According to r²SCAN+rVV10, Nb3Ge2 (space group P4/mbm) has a ΔH$_f$ of -0.52 eV atom⁻¹.
According to r²SCAN+rVV10, Hg3TeS2 (space group C2) has a ΔH$_f$ of -0.19 eV atom⁻¹.
According to r²SCAN, P$_3$Pd$_4$Y$_2$ (space group I$\bar{4}$m2) has a ΔH$_f$ of -1.12 eV atom⁻¹.
According to r²SCAN, Fe$_3$Ni$_{13}$ (space group P4/mmm) has a ΔH$_f$ of -0.09 eV atom⁻¹.
At the r²SCAN level, BNZr$_4$ (space group I$\bar{4}$m2) shows a ΔH$_f$ of -0.84 eV atom⁻¹.
At the r²SCANh level, scheelite-type lead molybdenum oxide shows a ΔH$_f$ of -1.94 eV atom⁻¹. In the lab, it shows a formation enthalpy of -249.9 kcal/mol, or -1.806 eV/atom (298 K).
According to MS2, D019 Cd$_3$Mg has a ΔH$_f$ of -0.07 eV atom⁻¹. Experiment gives Cd3Mg (P63/mmc) a formation enthalpy of -20.8 kJ/mol for Cd3Mg (298 K).
According to r²SCAN, Co$_5$Ir (space group C2/m) has a ΔH$_f$ of 0.02 eV atom⁻¹.
At the r²SCAN level, wurtz-stannite Ag$_2$MnS$_4$Sn shows a ΔH$_f$ of -0.53 eV atom⁻¹.
At the r²SCAN level, LiBa3Ti5Ta3O21 (space group Cmc21) shows a ΔH$_f$ of -3.30 eV atom⁻¹.
According to r²SCAN, Al$_4$CoFe$_3$ (space group P4/mmm) (no spin) has a ΔH$_f$ of -0.19 eV atom⁻¹.
At the r²SCAN+rVV10 level, Cu2CdO4 (space group I41/a) shows a ΔH$_f$ of -0.92 eV atom⁻¹.
According to r²SCAN, tantalum monosulfide (space group P$\bar{6}$m2) has a ΔH$_f$ of -0.80 eV atom⁻¹.
According to rev-vdW-DF2, CaAg2Se2 (space group P-3m1) has a ΔH$_f$ of -0.85 eV atom⁻¹.
At the GGA-PBEsol level, S$_4$V$_5$ (space group I4/m) shows a ΔH$_f$ of -1.05 eV atom⁻¹.
At the r²SCAN+rVV10 level, SbTe$_2$ (space group P$\bar{3}$m1) shows a ΔH$_f$ of -0.04 eV atom⁻¹.